We ran HSE on ScPdCu<sub>3</sub>Ni (space group R3m, No. 160) (remark: doubtful: it includes the strain energy of another functional's geometry) and found that its ΔH<sub>mix</sub> relative to ScPdNi<sub>4</sub> (F-43m) and ScPdCu<sub>4</sub> (F-43m) is -19.32 meV atom⁻¹.